1. alpha-Ta2C, single selenium impurity atom: DFT (r2SCAN) (remark: it replaces C) solution energy at the solubility limit 3.98 eV, volume change 12.2 Å³ per solute atom, strongest solute–vacancy binding energy among neighboring sites 0.45 eV
2. GeAs2Te4(10-110) surface in R-3m, top layer Te, then As, from the bulk band edges: r²SCAN+rVV10 ionisation energy 4.55 eV
3. Sc3AsTe in P21/m, (10-1) surface, ending in Te over Sc: DFT (r2SCAN) perpendicular relaxation of the outermost tellurium atoms away from the slab's central plane -0.26 Å
4. Pd0.254Pt0.746 in Fm-3m, random alloy: DFT (r2SCAN) mixing energy -22.3 meV per atom, interaction parameter Ω -0.118 eV per shared site, spin magnetisation per atom 0.27 Bohr magnetons per atom, density 18.87 g/cm3, unit-cell volume increase over the Vegard value -0.2 %
5. gray tin (Sn), (100) facet, top layer Sn, then Sn: DFT (r2SCAN) workfunction 4.36 eV [lab value: Sn (I41/amd): work function = 4.4 eV ((100) face)]
6. Y11Gd5O24(001) surface in P1, top layer GdO3, then Gd2YO3, from the bulk band edges: hybrid DFT (HSE06) ionisation energy 5.55 eV
7. Mo5Ta3(011) surface in Immm, top layer Ta, then Mo and Ta: DFT (r2SCAN) workfunction 4.22 eV
8. In2AgPSe2 in I-4m2, self-trapped hole (STH): r²SCAN+rVV10 (remark: no self-trapped carrier was found) polaron self-trapping energy 0.00 eV
9. Be17Nb2(0001) surface in R-3m, top layer Be, then 3 Be and, on the other side, top layer Nb2Be6, then Be: DFT (r2SCAN) average surface energy 2.58 J/m^2, average isotropic surface stress (positive = tensile) 1.2 N/m
10. hafnon (HfSiO4), aluminum–boron complex (AlSi–BSi): PBE0 (remark: the host may rearrange around Al_Si–B_Si(+1); Al_Si–B_Si can rearrange into a lower defect) donor level (0/+) above Ev 0.84 eV
11. NaH2AsO4·H2O(100) surface in P2_1/m, top layer a half-occupied layer of Na, then 2 O, from the bulk band edges: r²SCAN+rVV10 E_vac − E_CBM 1.95 eV
12. In4PtIrBa2(100) surface in Amm2, top layer a half-occupied layer of In, then BaPt: DFT (r2SCAN) workfunction 3.34 eV
13. La5Ge6 in Cmmm, germanium hopping between interstitial positions, path: the easiest that leads in all three directions: r²SCAN on a learned potential's paths activation energy for migration in all three dimensions 1.89 eV
14. Cd2MgTe3 in Cc, magnesium-site vacancy (VMg): r²SCAN+rVV10 with HSE06 band edges (remark: further charges may be stable) emission linewidth at room temperature for electron capture by the -1 charge state 0.29 eV
15. wollastonite-1A (CaSiO3), (010) facet, top layer Si, then CaO, from the bulk band edges: DFT (r2SCAN) E_vac − E_CBM 0.32 eV
16. diamond (C), arsenic–oxygen complex (AsC–OC): DFT (r2SCAN) (remark: As_C–O_C(0) has rearranged away from the named sites; As_C–O_C(-1) is lower with its parts further apart) acceptor level (-/0) above Ev 2.97 eV
17. Ta3C2 in R-3m, neutral carbon-site vacancy (VC), C-rich limit: DFT (r2SCAN) ΔEf without atomic relaxation 1.63 eV, ΔM_tot 0.0 Bohr magnetons
18. TbTaO4 in C2/c, interstitial H: hybrid DFT (HSE06) (remark: 4f levels left out) transition level (-/+) above Ev 4.13 eV, transition level (-/+) below Ec 1.58 eV
19. WC-type ZrTe, single copper impurity atom: DFT (r2SCAN) (remark: it replaces Zr; with a chemical potential of -0.74 eV for the replaced atom) heat of solution ΔH_sol from the pure element 1.64 eV
20. Ag5PtLa6(001) surface in Cmmm, top layer a half-occupied layer of Ag, then 3 La: DFT (r2SCAN) mean in-plane tensile surface stress 0.5 N/m
21. ordered GeTe0.5Se0.5 in R3m, hydrogen interstitial (H_i), under the most favorable growth conditions for the defect: r²SCAN+rVV10 with HSE06 band edges defect formation energy at the valence band maximum (q = +1) 1.48 eV, defect formation energy at the valence band maximum (q = 0) 0.89 eV, defect formation energy at the valence band maximum (q = -1) 0.91 eV
22. BeCd3Se4(210) surface in P-43m, top layer a half-occupied layer of Cd, then Se, from the bulk band edges: r²SCAN+rVV10 ionisation energy 6.08 eV
23. SnSeS in C2/m: r²SCAN+rVV10 ionization potential of the 2D sheet 6.49 eV, monolayer electron affinity 5.20 eV, layer thickness z_max − z_min from atomic coordinates 3.20 Å, relaxation strain of the exfoliated layer -0.2 %, basal spacing of the crystal 6.20 Å, shortest interlayer contact distance d_min 3.77 Å
24. ordered In0.75Al0.25Sb in P-43m, aluminum-site vacancy (VAl), under the most favorable growth conditions for the defect: r²SCAN+rVV10 with HSE06 band edges defect formation energy at the valence band maximum (q = +3) 2.18 eV, defect formation energy at the valence band maximum (q = +2) 2.29 eV, defect formation energy at the valence band maximum (q = +1) 1.88 eV, defect formation energy at the valence band maximum (q = 0) 2.53 eV, defect formation energy at the valence band maximum (q = -1) 2.79 eV, defect formation energy at the valence band maximum (q = -2) 3.16 eV